Calculated properties

Dy2O3 (dysprosium oxide) (Ia-3), interstitial chromium atom (Cr_i) / r²SCAN (remark: this charge state isn't settled) / Bader charge of the Cr atom in charge state 0: 0.48 e